Calculated properties

At the r2SCAN+rVV10 level, tetrakis(dimethylamido)hafnium adsorbed on a full inhibitor layer of trichloro(propyl)silane (bound by Si(nPr)Cl3 → SiC3H7Cl2* + Cl*; 2.0 per nm²), less one molecule per cell, on bare Cu(111) (1.48 nm² cell) (remark: not checked against measurements) shows an energy change on adsorption of the intact molecule (negative if bound) of -1.25 eV.
According to rev-vdW-DF2//r2SCAN+rVV10, the reaction HfCl4 → HfCl3* + Cl* at a full inhibitor layer of acetic acid (bound by AcOH → C2H3O2* + ½ H2; 7.2 per nm²), less one molecule per cell, on Pt (111), bare (cell footprint 1.67 nm²) (remark: not checked against measurements; an inhibitor lifts off the surface, over an unknown barrier; includes a rearrangement of the surface; the inhibitors move aside, over an unknown barrier) has an ETS relative to the separated reactants of -0.79 eV, an activation energy from the adsorbed state of -0.04 eV and a change in transition-state energy due to the inhibitor (inhibited − uninhibited, most favorable site on each) of 0.41 eV.
According to RPBE ΔSCF on r2SCAN+rVV10 geometries, an N atom (bonded to 2 C and Si; one of 2 alike) of intact adsorbed SiMe2(NMe2)2 on O-covered Ir(111) (0.25 ML, fcc sites, 2×2) (at a coverage of 0.98/nm²) (remark: not checked against measurements) has a binding-energy shift ΔEB of the N 1s level from that of N bound to 2 C and Si in gaseous (CH3)2Si[N(CH3)2]2 after addition of the adsorbate-free surface's work function φ of 0.15 eV.
At the HSE06 on r2SCAN geometries level, Si-site Al at the Si-core 30° partial (Shockley type, basal plane) in hexagonal silicon carbide [P6_3mc] (4H polytype, Burgers vector 1/3⟨1-100⟩, line along ⟨11-20⟩, glide plane (0001), core structure: glide set, with its core atoms paired along the line, one defect per 12.3 Å of line) (remark: the same calculation in r2SCAN missed its lab check in Si) shows a segregation energy to the dislocation for charge state -1, sign chosen so that positive means attraction of 0.36 eV.
According to RPBE, adsorbed atomic V on Al-terminated Al3V(101) (D0_22 structure) (bulk-truncated surface, most stable termination) (remark: the same calculation in r2SCAN missed its lab check on pure metals' adatoms; its lowest form is V on Al's site plus Al adatom; a lower path may exist; uses lower magnetic states in which it wasn't relaxed; this ideal face wouldn't be stable in equilibrium) has a migration barrier perpendicular to [010] of 2.21 eV, an Arrhenius activation energy for diffusion (formation + migration) at right angles to [010], stoichiometric material at 300 °C of 2.45 eV and an E‡ for migration at right angles to [010], relative to the unreconstructed defect configuration of 1.68 eV.
At the r²SCAN level, C on O's site next to N on O's site in monoclinic HfO2 [P21/c] (charge +1, on the O site with 3 Hf at 2.04 to 2.14 Å) shows a Q_Hf (Bader, single atom at r = 3.1 Å from the defect centre) of 2.61 e, a Q_O (Bader, single atom at r = 3.2 Å from the defect centre) of -1.29 e, a Q_O (Bader, single atom at r = 3.3 Å from the defect centre) of -1.35 e, a Q_O (Bader, single atom at r = 3.5 Å from the defect centre) of -1.31 e, a Q_Hf (Bader, single atom at r = 3.6 Å from the defect centre) of 2.64 e and a Q_O (Bader, single atom at r = 3.6 Å from the defect centre) of -1.31 e.
At the HSE06 on r2SCAN geometries level, an O atom (bonded to 3 In and 1 Zn; 3.99 Å from the defect) at an O vacancy holding two H (charge +2; as one H on metal and a hydroxyl; the missing O was bonded to 3 In and 1 Zn; nearest metals In at 1.9 Å, In at 2.3 Å, Zn at 2.6 Å, In at 2.8 Å and In at 3.4 Å) in a-In–Ga–Zn–O with cation ratio In:Ga:Zn = 10:1:1 (remark: such values missed their lab check; a learned potential made the glass) shows a C_Q(¹⁷O) of -1.22 MHz.
At the RPBE//r2SCAN+rVV10 level, the reaction SiCl3* → SiCl2* + Cl* (decomposition of an adsorbed fragment; the group's Cl moves to a surface Si atom that is two bonds from its site, and its Si atom bonds to a surface Ge atom that is two bonds from its site) at the two atoms of one dimer (Si-SiCl3 and Si-Cl) on otherwise bare Si0.5Ge0.5(001)-2×1 surface, biaxially strained by −2.0% to match the in-plane lattice of Si (cell cross-section 2.36 nm² parallel to the surface) (remark: not checked against measurements; one random arrangement of the alloy; the reference surface relaxed to a lower form) shows an energy of reaction to the product, lowest-energy site found of -0.18 eV.
At the GGA-PBEsol level, Mg and Si co-doped wurtzite AlN (16.7% and 16.7% of cation sites, respectively) ((0001)-oriented film at -3% biaxial strain, single Al32Mg8Si8N48 special quasirandom structure, monodomain) (remark: not checked against measurements) shows an elastic stiffness C11 of 399 GPa, an elastic stiffness C12 of 170 GPa, an elastic stiffness C13 of 109 GPa, an elastic stiffness C33 of 399 GPa and an elastic stiffness C44 of 89 GPa.
At the r2SCAN on r2SCAN+rVV10 geometries level, one Xe atom in Si27C18O45H54 supercell representing low-k OSG (SiCOH) with 2 terminal methyls per 3 Si (min.-energy site, 1 cell, d(center–nearest atom) = 2.93 Å in pristine glass, min. contact d(Xe···H) = 3.07 Å) (remark: not checked against measurements; the glass is a bond-switching model) shows a solution energy E_sol (gas-phase reference, negative = bound) of 0.01 eV.
According to HSE, an H-occupied O vacancy in amorphous Ga-Zn oxide with Ga:Zn = 1:5 (EF at the CBM, chemical potentials referenced to ½O2 and ½H2) (remark: a learned potential made the glass; not checked against measurements; some of its traps are shallow in r2SCAN, and may ionise in a larger cell) has a site-to-site standard deviation of the formation energy in charge state -1 of 0.29 eV.
According to LAK on r2SCAN geometries, a Ga atom (bonded to 4 O at 1.82 to 1.93 Å) in a-In–Ga–Zn–O with cation ratio In:Ga:Zn = 1:4:1 (pristine structure from quench run 1) (remark: such values missed their lab check; a learned potential made the glass) has a ⁷¹Ga C_Q of 10.2 MHz.
At the BEEF-vdW on rev-vdW-DF2 geometries level, an ordered monolayer of the thiol C11H22S (R-SH → RS* + ½ H2, R = undec-10-enyl) on bare (110)-oriented tungsten surface (remark: this kind of calculation missed its lab check) shows an optimal packing density among 3.54, 4.04 and 4.72 (lowest energy per molecule) of 3.54 molecules/nm².
According to RPBE, a single Ru adatom on Ru(0001) with Pd in a quarter of its top layer (remark: the same calculation in r2SCAN+rVV10 missed its lab check on metal adatoms; the added element's arrangement is assumed) has an Eb of the adatom relative to the free atom (negative = bound) of -4.986 eV.
According to LDA on r2SCAN+rVV10 geometries, a 180° ferroelectric domain wall lying in the (10-10) plane of wurtzite Al0.667Y0.333N (zigzag IDB*, single disorder realization, 216 sites) (remark: not checked against measurements) has an areal energy density of the domain wall of 130 mJ/m² and an average barrier to domain-wall displacement by one step with the wall constrained to stay planar of 338 mJ/m².
At the r2SCAN+rVV10 level, one Ru atom on free-standing monolayer GaSe with one Se vacancy in the upper face (where it lands from above) shows an atoms-in-molecules (AIM) charge on Ru of -0.09 e, a Hirshfeld magnetic moment of Ru of 1.85 Bohr magnetons, a M_tot of 2 Bohr magnetons and a shortest Ru-Ga distance of 2.43 Å.
According to r²SCAN, an O atom (neighbours In at 2.10 Å (which has 5 O), In at 2.11 Å (5 O), In at 2.14 Å (4 O); 2.19 Å from the defect) at an O vacancy holding one H (charge -1; as H on metal; the missing O was bonded to 3 In; nearest metals In at 2.0 Å, In at 2.2 Å, In at 2.3 Å, Ga at 3.2 Å and Zn at 3.6 Å) in amorphous InGaZnO4 with a low mass density of 4.75 g cm⁻³ (remark: not checked against measurements; a learned potential made the glass; it may ionize in a larger cell; metals trap two of the electrons, and in HSE06 such forms are almost never as stable as charge +1; without the cell's charged background, about 0.2 eV higher per unit of positive charge; with the core hole its sign may differ) has an initial-state O 1s binding energy relative to the average for oxygen in the defect-free film of -0.71 eV and a change in the atom's initial-state O 1s binding energy on introducing the defect of -0.44 eV.
According to r²SCAN, Al-doped SiGe (F-43m, 3.7×10²⁰ cm⁻³, 1.56% of Si sites substituted) (ordered-alloy model without spin-orbit coupling, periodic arrangement of neutral dopant atoms, undoped bulk r2SCAN cell dimensions) (remark: not checked against measurements) has an Ω_cell × rms hole–dopant matrix element Mkk′ for k and k′ 0.49 Å⁻¹ apart at 0.26 eV from the band edge of 49 eV Å³.
According to PBE0-D3(BJ)//ωB97X-D3(BJ), the gas-phase ion-pair formation e⁻ + RhCp(N2) → RhCp⁻ + N2⁺ + e⁻ (remark: not checked against measurements; a ground state's spin is unsure) has a thermochemical onset at 0 K of 16.02 eV.
At the PBE0-D3(BJ) level, the gas-phase reaction Zn(SiH3)2 → Zn(SiH3) + SiH3 shows a bond dissociation energy at 298 K (as an enthalpy) of 266.6 kJ/mol and a reaction entropy at a temperature of 298 K and a pressure of 1 bar of 160 J/(mol K).
At the PBE0-D3(BJ) on r2SCAN+rVV10 geometries level, one H2 molecule in sp²-bonded amorphous BN (min.-energy site, 1 cell, d(center–nearest atom) = 2.88 Å in pristine glass, min. contact d(H···N) = 2.68 Å) (remark: not checked against measurements; the glass is a bond-switching model; for the intact gas, which may also react with the glass) shows a solution energy E_sol (gas-phase reference, negative = bound) of -0.14 eV.
According to rev-vdW-DF2//r2SCAN+rVV10, the reaction HCl(g) → HCl(surface, split or whole) on HCl/β-Ga2O3(010) (reconstructed, initially bare, HCl coverage 10.2 nm⁻²) (simulation cell with a 1.37 nm² cross-section parallel to the surface) (remark: not checked against measurements; a rebuilt layer, which a real surface needn't reach) has an integral reaction energy at this coverage, averaged from zero coverage of -1.36 eV and a mean energy change of the reaction on going from 7.3 nm⁻² to this coverage of -0.51 eV.
At the RPBE on r2SCAN+rVV10 geometries level, single Mg adatom on a free-standing pristine 1T-PtSe2 monolayer (remark: not checked against measurements; may not be converged) shows a ΔE‡ for passage through the sheet from the most stable site of 2.01 eV.
At the rev-vdW-DF2 level, CNH2 on the silicon-terminated PtSi(011) surface, Miller index referred to axes b < a < c (remark: this method missed its lab check; the surface itself rearranges) shows a formation energy E_f with respect to gaseous CH4, NH3 and H2 of 2.02 eV.
According to B2GP-PLYP-D3(BJ)//ωB97X-D3(BJ), the reaction SnF(OH)3(g) + e⁻ → SnF(OH)2⁻(g) + OH(g) (remark: not checked against measurements) has a thermochemical onset at 0 K of 0.32 eV.
At the PBEsol ΔSCF on HSE06 geometries level, an O atom (bonded to 1 C at 1.47 Å and 1 Si at 1.64 Å with an angle of 115°; bonded to the added C; 0.8 Å into the amorphous SiO2 from the interface at the Si face (0001) of 4H-SiC) at interstitial C (charge 0; 1.0 Å into the amorphous SiO2 from the interface at the Si face (0001) of 4H-SiC) in a stack of SiO2 on the polar faces of 4H-SiC (remark: atoms' shifts narrowly missed their lab check; one small model of the interface; a bond of the stack has broken) shows an O 1s core-level shift (CLS) referenced to the same atom in the defect-free cell of -0.33 eV, an O 1s chemical shift due to initial-state effects, relative to the same atom in the defect-free system of 0.01 eV and an O 1s ΔBE, final-state part (with defect minus without, same atom) of -0.34 eV.
According to r2SCAN+rVV10, AsMe3 adsorbed on hydroxylated α-Al2O3(0001), with 15.3 bridging OH per nm² (intact molecule, surface coverage 0.73 nm^-2) (remark: not checked against measurements) has an energy of adsorption, negative when adsorption is favorable of -0.51 eV.
At the r2SCAN on r2SCAN+rVV10 geometries level, the reaction Si-C + NH3 → Si-NH2 + H-C of one molecule with one Si-C bond in amorphous SiBCN with 8% H (modelled as Si28B24N54C8H10) (at one 1.77 Å bond picked for a low transition state and for a low product, with the attacked Si bonded to 2 N and 1 C, and the leaving C to 1 B and 2 Si at angles of 110° and 117° to the bond) (remark: barely checked against measurements; the glass is a bond-switching model; this glass's gap and easiest reactions may be those of defects; probably about 0.2 eV too low, to judge by coupled cluster on molecules; the attacked bond doesn't fully break) shows a reaction barrier measured from the free molecule and the empty glass of -0.20 eV and an activation barrier ΔE‡ referenced to the molecule's most stable precursor state at the bond of 1.41 eV.
At the CCSD(T)//ωB97X-D3(BJ) level, the gas-phase ion-pair formation e⁻ + S(OH)(OEt) → S(OEt)⁺ + OH⁻ + e⁻ (remark: not checked against measurements) shows a thermochemical onset at 0 K of 10.02 eV.
At the r2SCAN+rVV10 level, B and Gd co-doped wurtzite AlN (16.7% and 16.7% of cation sites, respectively) (no applied stress, one SQS realization with cell contents Al32B8Gd8N48) shows a crystal volume per cation-sublattice site of 22.05 Å3, a unit-cell c/a ratio of 1.517 and an average internal parameter u of 0.3846.
According to DD-r2SCAN, the point defect As(N) in beta-silicon nitride (on N bonded to 3 Si at 1.74 Å on average, magnetization 1 μB per cell at charge +1 and 0 μB per cell at charge 0, not the lowest-energy form at charge +1) (remark: one charge is never the lowest (negative U)) has a mass-weighted structural difference ΔQ = (Σ mi ΔR_i²)^½ between charge states +1 and 0 of 2.90 amu^½ Å and a largest atomic displacement between the +1 and 0 charge states of 0.44 Å.
According to GGA-PBEsol, rutile TiO2 with 2 Al for Ti and 1 O vacancy in 16 formula units (lowest arrangement found, (101) film clamped to the lattice of MoO2, space group P1) (remark: not checked against measurements; the rutile cell can't hold a distortion that may lower it; for one orientation of the dopants) has a strain energy relative to the unstrained cell of 90.7 meV per formula unit, an average in-plane stress (tensile positive) of 9.6 GPa, an imposed in-plane lattice strain via the basal cell edge (+ = tensile) of 5.80 % and an in-plane strain ε∥ applied via c (> 0 for tension) of -5.44 %.